RuRe$_{3}$ (P2$_{1}$/m, no. 11) / r²SCAN / mean distance from the Re site to its 12 nearest neighbours 2.739 Å
Re$_{3}$Fe$_{2}$Co$_{3}$ (Pm, no. 6) / GGA-PBEsol / mean distance from the Re site to its 12 nearest neighbours 2.630 Å